HISS predicts that orthorhombic ordered Ta0.75Nb0.25S2 in Immm has a volume of 19.9 Å³ per atom.
DFT (PBEsol) gives orthorhombic BeMgGe2N4 in Ama2 a volume of 10.5 Å³ per atom.
HSE12s predicts that a (11-20)-oriented surface of rhombohedral V2CGe in R3m (4.4 Å thick film) has a work function of 4.12 eV.
r2SCAN meta-GGA predicts that I at the Se position (ISe) (next to 1 Rh and 2 Sb) in a sheet of RhSbSe4 (sublattice concentration 1/24) has a lattice constant a of 3.759 Å, a lattice constant b of 6.487 Å, a height between the outermost atoms of 3.500 Å, a mean distance from the doped site to its 3 nearest neighbours of 2.999 Å and a change in area per atom of 0.676 %.
HSE06 hybrid DFT predicts that Ru at the Ti position (RuTi) in perovskite LaTiO3 in Pnma (sublattice concentration 1/8) (remark: doubtful: the cell isn't fully relaxed) has a density of states within about 0.4 eV of the Fermi level of 0.002 states/eV per atom, a net spin moment of the cell of 4 μB and a largest spin moment on one atom of 0.724 μB.
HSE06 hybrid DFT gives Se at the Ga position (SeGa) in wurtzite GaP (6.25% Se-doped) a computed gap between filled and empty levels of 0.578 eV, a net spin moment of the cell of 1 μB and a largest spin moment on one atom of 0.305 μB.
DFT (PBEsol) gives Mn substituting for Cu in 2H-ScCuO2 in P63/mmc (1 in 8) a net spin moment of the cell of 4 μB and a largest spin moment on one atom of 3.362 μB.
HSE06 hybrid DFT gives a (1 0 0)-oriented surface of tetragonal Ti2Ni2CuAl5 in P4/mbm (8.7 Å thick film) a work function of 4.45 eV.
MN15-L gives trigonal MgAuP in P3m1 a density of states within about 0.4 eV of the Fermi level of 0.191 states/eV per atom.
HSE06 hybrid DFT gives a neutral Al vacancy (site 1 of 4) in TiAg2Al9 in P4/mmm (48-atom cell, from the pure elements) (remark: doubtful: it includes the strain energy of another functional's geometry) a defect formation energy of 0.65 eV.
DFT (PBEsol) gives a neutral Ni-on-Zn antisite defect (NiZn) (next to 1 Ni, 2 Y and 9 Zn) in triclinic YNiZn11 in P-1 (pure-element reservoirs, 26-atom supercell) a defect formation energy of -0.13 eV.
DSH gives orthorhombic CaFeGaO4 in Cmcm a computed widest gap near the Fermi level of 5.508 eV, a computed gap between filled and empty levels of 5.508 eV and a largest spin moment on one atom of 4.223 μB.
r2SCAN meta-GGA predicts that a (11-20)-oriented surface of rhombohedral MgYAu4Zn2 in R-3m (9.0 Å thick film) has a work function of 4.28 eV.
GW (G0W0@r2SCAN) gives a neutral Al-on-In antisite in Sc5In2AlN8 in C222 (48-atom cell) a computed widest gap near the Fermi level of 2.148 eV and a computed gap between filled and empty levels of 2.148 eV.
DFT (PBEsol) gives Sc at the Zr position (ScZr) in orthorhombic ZrIrGa2 in Cmcm (sublattice concentration 1/8) a density of states within about 0.4 eV of the Fermi level of 0.494 states/eV per atom.
r2SCAN meta-GGA gives a (1 1 0)-oriented surface of D03 Ta3W (9.2 Å thick film) a work function of 4.82 eV.